We ran r2SCAN on an orthorhombic Mg4 Pd1 Sr1(001) slab (Pmma) (Sr-terminated, with 2 Mg beneath) and found that its out-of-plane displacement of outer strontium atoms (positive away from the slab centre) is -0.08 Å.

We ran r2SCAN+U+rVV10 on a hexagonal Cs1 I3 Ni1(10-10) slab (P6_3/mmc) (Cs-terminated, with I beneath) and found that its out-of-plane displacement of outer cesium atoms (positive away from the slab centre) is -0.29 Å.

We ran r2SCAN on the (01-12) surface of SrZn(CO3)2 (R-3) (ending in half a plane of O over C, O, half a plane of O and SrZn) and found that its out-of-plane displacement of outer oxygen atoms (positive away from the slab centre) is -1.61 Å.

We ran r2SCAN on a B1 indium monoselenide(100) slab (InSe-terminated, with InSe beneath) and found that its out-of-plane displacement of outer indium atoms (positive away from the slab centre) is 0.00 Å and its out-of-plane displacement of outer selenium atoms (positive away from the slab centre) is 0.10 Å.

When a monoclinic Ag1 Ga1 Se1 Te1(010) slab (Cc) (GaSe-terminated, with AgTe beneath) is calculated with r2SCAN+rVV10, the out-of-plane displacement of outer gallium atoms (positive away from the slab centre) is -0.63 Å and the out-of-plane displacement of outer selenium atoms (positive away from the slab centre) is 0.39 Å.

When the (210) surface of CaAgSb (Pnma) (ending in Sb over Ca) is calculated with r2SCAN, the out-of-plane displacement of outer antimony atoms (positive away from the slab centre) is 0.13 Å.

When an orthorhombic Ba1 Bi2 O5(010) slab (Cmcm) (terminated by 2 O, with Ba beneath) is calculated with r2SCAN, the out-of-plane displacement of outer oxygen atoms (positive away from the slab centre) is -0.12 Å.

We ran r2SCAN on the (10-10) surface of Ba(BF4)3 (P63/m) (ending in half a plane of F over half a plane of F and B) (remark: The work function lies outside the usual range, so it may be wrong) and found that its out-of-plane displacement of outer fluorine atoms (positive away from the slab centre) is -0.04 Å.

We ran r2SCAN on a tetragonal Si2 Th3(100) slab (P4/mbm) (terminated by half a plane of Th, with Si beneath) and found that its out-of-plane displacement of outer thorium atoms (positive away from the slab centre) is -0.21 Å.

When a rhombohedral Mo1 O6 Sr3(01-12) slab (R-3) (Sr-terminated, with 2 O and Sr beneath) is calculated with r2SCAN, the out-of-plane displacement of outer strontium atoms (positive away from the slab centre) is -0.59 Å.

We ran r2SCAN on a tetragonal Sn3 Sr5(112) slab (I4/mcm) (terminated by half a plane of Sr, with Sr beneath) and found that its out-of-plane displacement of outer strontium atoms (positive away from the slab centre) is -0.33 Å.

When a monoclinic cesium neodymium tetraphosphate(001) slab (P2_1) (O-terminated, with P and O beneath) is calculated with r2SCAN, the out-of-plane displacement of outer oxygen atoms (positive away from the slab centre) is -0.04 Å.

We ran r2SCAN on a tetragonal magnesium gallate(100) slab (P4_122) (terminated by half a plane of Ga2O4, with MgGa3O4 beneath) and found that its out-of-plane displacement of outer gallium atoms (positive away from the slab centre) is -0.22 Å.

When the (116) surface of CuGa2AsTe2 (I-4m2) (ending in CuGa2AsTe2 over CuGa2AsTe2) is calculated with r2SCAN+rVV10, the out-of-plane displacement of outer gallium atoms (positive away from the slab centre) is -0.55 Å, the out-of-plane displacement of outer arsenic atoms (positive away from the slab centre) is 0.12 Å and the out-of-plane displacement of outer copper atoms (positive away from the slab centre) is -0.51 Å.

When the (001) surface of GdTa3O9 (C2/m) (ending in Gd over 2 O) is calculated with r2SCAN, the out-of-plane displacement of outer gadolinium atoms (positive away from the slab centre) is -0.17 Å.

We ran r2SCAN+rVV10 on a monoclinic potassium hydrogen oxalate(10-2) slab (P2_1/c) (O-terminated, with C beneath) and found that its out-of-plane displacement of outer oxygen atoms (positive away from the slab centre) is -0.81 Å.